With a collision-limit estimate on ωB97M-V//PBE0-D3(BJ), we obtain for the gas-phase reaction AlMeCl2(AsH3) → AlMeCl2 + AsH3 (remark: not checked against measurements; at the collision or kT/h limit) an upper bound on log10(k∞/s⁻¹) at 300 °C of 13.1.